Simulation summary

Compound  System  Method  Remark  Valence band maximum below the vacuum level [eV]
AsSbSe₂Te  2D form  PBE  doubtful  5.44
S₂W  2D form  HSE06@PBE  -  5.88